DFT results

When the reaction iPrOH → OiPr* + H* (by O-H scission; iPrOH = isopropanol) on clean (110) surface of molybdenum (1.12 nm² cell, gas at 10 Pa) is calculated with transition-state theory on r2SCAN+rVV10 (remark: this method missed its lab check on sticking probabilities), the Arrhenius activation energy at 250 °C, relative to the adsorbed state is 0.14 eV, the log₁₀ of the Arrhenius prefactor for the surface reaction starting from the adsorbed state, in s⁻¹, at 250 °C is 13.0, the log10 k_fwd (k_fwd in s⁻¹, adsorbed reactant) at 250 °C is 11.6, the log10 of the backward rate constant (s⁻¹) at 250 °C is -4.9 and the log10 of the reaction probability per surface collision at 250 °C is 0.0.
When the reaction OH* + EtOH → OEt* + H2O (EtOH = ethanol) on non-crystalline TiO2 with 4.1 surface OH groups per square nanometer (1.46 nm² cell, gas at 10 Pa) is calculated with transition-state theory on HSE06-D3(BJ)//r2SCAN+rVV10 (remark: r2SCAN+rVV10 missed its lab check on sticking probabilities; a lower path may exist; one patch of a glass that a learned potential made; the saddle may be that of another motion), the Arrhenius activation energy at 250 °C, relative to the adsorbed state is 0.67 eV, the log10 k_fwd (k_fwd in s⁻¹, adsorbed reactant) at 250 °C is 7.5, the log10 of the backward rate constant (s⁻¹) at 250 °C is 12.7 and the log10 of the reaction probability per surface collision at 250 °C is -1.9.
We ran transition-state theory on optB88-vdW//r2SCAN+rVV10 on the reaction Mo(NtBu)2(NMe2)2 → Mo(NtBu)2(NMe2)* + NMe2* (Mo(NtBu)2(NMe2)2 = bis(tert-butylimido)bis(dimethylamido)molybdenum) at a full inhibitor layer of ethanol (bound by EtOH → C2H5O* + ½ H2; 6.7 per nm²), less one molecule per cell, on bare TiN(100) surface (1.78 nm² cell, gas at 10 Pa) (remark: not checked against measurements; with estimated vibrations) and found that its Arrhenius activation energy at 250 °C, relative to the adsorbed state is 1.91 eV, its log10 k_fwd (k_fwd in s⁻¹, adsorbed reactant) at 250 °C is -9.8 and its log10 of the site-normalized forward reaction rate in s⁻¹ at 250 °C, treating the reaction as irreversible is -17.7.
When the reaction OH* + HCOOH → O2CH* + H2O on non-crystalline Al2O3 with 7.2 surface OH groups per square nanometer (1.11 nm² cell, gas at 10 Pa) is calculated with transition-state theory on HSE06-D3(BJ)//r2SCAN+rVV10 (remark: r2SCAN+rVV10 missed its lab check on sticking probabilities; includes a surface proton's move; one patch of a glass that a learned potential made; the slab has a lower form; with estimated vibrations), the Arrhenius activation energy at 250 °C, relative to the adsorbed state is 0.29 eV and the log10 k_fwd (k_fwd in s⁻¹, adsorbed reactant) at 250 °C is 10.3.
We ran transition-state theory on optB88-vdW//r2SCAN+rVV10 on the reaction Si(nPr)(OMe)3 → C6H15O3Si* + H* (by C-H scission; Si(nPr)(OMe)3 = trimethoxy(propyl)silane) on clean (111) surface of copper (1.48 nm² cell, gas at 10 Pa) (remark: r2SCAN+rVV10 missed its lab check on sticking probabilities; with estimated vibrations) and found that its Arrhenius activation energy at 250 °C, relative to the adsorbed state is 1.41 eV, its log10 k_fwd (k_fwd in s⁻¹, adsorbed reactant) at 250 °C is -1.4, its log10 of the backward rate constant (s⁻¹) at 250 °C is 6.9 and its log10 of the reaction probability per surface collision at 250 °C is -10.3.
When the reaction HfCp(OMe)3 → C8H13HfO3* + H* (by C-H scission; HfCp(OMe)3 = (cyclopentadienyl)trimethoxohafnium) at a full inhibitor layer of acetylacetone (enol) (bound by Hacac → C5H7O2* + ½ H2; 2.7 per nm²) on clean (110) surface of tungsten (1.48 nm² cell, gas at 10 Pa) is calculated with transition-state theory on rev-vdW-DF2//r2SCAN+rVV10 (remark: not checked against measurements; with estimated vibrations), the Arrhenius activation energy at 250 °C, relative to the adsorbed state is 1.20 eV, the log10 k_fwd (k_fwd in s⁻¹, adsorbed reactant) at 250 °C is -4.5, the log10 of the backward rate constant (s⁻¹) at 250 °C is 7.7 and the log10 of the reaction probability per surface collision at 250 °C is -18.7.
When the reaction O-H* + HfCl4 → O-HfCl3* + HCl at a full inhibitor layer of CF3COOH (bound by CF3COOH + OH* → C2O2F3* + H2O; 3.4 per nm²) on non-crystalline SiO2 with 4.1 surface OH groups per square nanometer (1.45 nm² cell, gas at 10 Pa) is calculated with transition-state theory on ωB97M-V//r2SCAN+rVV10 (remark: not checked against measurements; one patch of a glass that a learned potential made; the slab has a lower form; with estimated vibrations), the Arrhenius activation energy at 250 °C, relative to the adsorbed state is 1.26 eV, the log10 k_fwd (k_fwd in s⁻¹, adsorbed reactant) at 250 °C is 0.9, the log10 of the backward rate constant (s⁻¹) at 250 °C is 11.9 and the log10 of the reaction probability per surface collision at 250 °C is -9.6.
We ran transition-state theory on HSE06-D3(BJ)//r2SCAN+rVV10 on the reaction O-H* + Hf(MeCp)2Me(OMe) → O-Hf(MeCp)2Me* + MeOH (Hf(MeCp)2Me(OMe) = methoxo(methyl)bis(methylcyclopentadienyl)hafnium) on non-crystalline HfO2 with 6.7 surface OH groups per square nanometer (1.19 nm² cell, gas at 10 Pa) (remark: r2SCAN+rVV10 missed its lab check on sticking probabilities; a lower path may exist; one patch of a glass that a learned potential made) and found that its Arrhenius activation energy at 250 °C, relative to the adsorbed state is 1.03 eV, its log10 k_fwd (k_fwd in s⁻¹, adsorbed reactant) at 250 °C is 1.5, its log10 of the backward rate constant (s⁻¹) at 250 °C is 9.9 and its log10 of the reaction probability per surface collision at 250 °C is -1.0.
We ran transition-state theory on rev-vdW-DF2//r2SCAN+rVV10 on the reaction Ru(EtCp)2 → C14H17Ru* + H* (by C-H scission; Ru(EtCp)2 = bis(ethylcyclopentadienyl)ruthenium) at a full inhibitor layer of thiophene (bound by thiophene → C4H4S*; 2.5 per nm²) on clean (0001) surface of ruthenium (1.57 nm² cell, gas at 10 Pa) (remark: not checked against measurements; with estimated vibrations) and found that its Arrhenius activation energy at 250 °C, relative to the adsorbed state is 0.72 eV, its log10 k_fwd (k_fwd in s⁻¹, adsorbed reactant) at 250 °C is 5.9, its log10 of the backward rate constant (s⁻¹) at 250 °C is 12.8 and its log10 of the reaction probability per surface collision at 250 °C is -5.2.
We ran transition-state theory on optB88-vdW//r2SCAN+rVV10 on the reaction N-H* + MoCl5 → N-MoCl4* + HCl at a full inhibitor layer of CF3COOH (bound by CF3COOH + NH2* → C2O2F3* + NH3; 3.4 per nm²) on NH2/NH-terminated amorphous Si3N4 (4.3 NH2/nm², 4.3 NH/nm²) (1.16 nm² cell, gas at 10 Pa) (remark: not checked against measurements; its edge-sharing tetrahedra may be unusually reactive; one patch of a glass that a learned potential made; the slab has a lower form; with estimated vibrations) and found that its Arrhenius activation energy at 400 °C, relative to the adsorbed state is 2.08 eV, its log10 k_fwd (k_fwd in s⁻¹, adsorbed reactant) at 400 °C is -4.9, its log10 of the backward rate constant (s⁻¹) at 400 °C is -1.1 and its log10 of the reaction probability per surface collision at 400 °C is -16.3.
When the reaction [C4H9S]* + Ru(EtCp)2 → EtCp* + [C4H9S]Ru(EtCp) (Ru(EtCp)2 = bis(ethylcyclopentadienyl)ruthenium) at a full inhibitor layer of butanethiol (bound by BuSH + OH* → C4H9S* + H2O; 5.2 per nm²) on amorphous InGaZnO4 with 6.9 OH per nm² (1.16 nm² cell, gas at 10 Pa) is calculated with transition-state theory on optB88-vdW//r2SCAN+rVV10 (remark: not checked against measurements; from a constrained structure, not a true saddle; one patch of a glass that a learned potential made; the slab has a lower form; with estimated vibrations), the Arrhenius activation energy at 250 °C, relative to the adsorbed state is 3.19 eV, the log10 k_fwd (k_fwd in s⁻¹, adsorbed reactant) at 250 °C is -18.1 and the log10 of the reaction probability per surface collision at 250 °C is -28.0.
When the reaction [C4H9S]* + MoO2Cl2 → Cl* + [C4H9S]MoO2Cl at a full inhibitor layer of butanethiol (bound by BuSH + OH* → C4H9S* + H2O; 3.1 per nm²) on non-crystalline Ta2O5 with 4.7 surface OH groups per square nanometer (1.27 nm² cell, gas at 10 Pa) is calculated with transition-state theory on HSE06-D3(BJ)//r2SCAN+rVV10 (remark: not checked against measurements; an unconfirmed saddle; one patch of a glass that a learned potential made; the slab has a lower form; with estimated vibrations), the Arrhenius activation energy at 400 °C, relative to the adsorbed state is 0.56 eV, the log10 k_fwd (k_fwd in s⁻¹, adsorbed reactant) at 400 °C is 9.0, the log10 of the backward rate constant (s⁻¹) at 400 °C is 7.5 and the log10 of the reaction probability per surface collision at 400 °C is -1.4.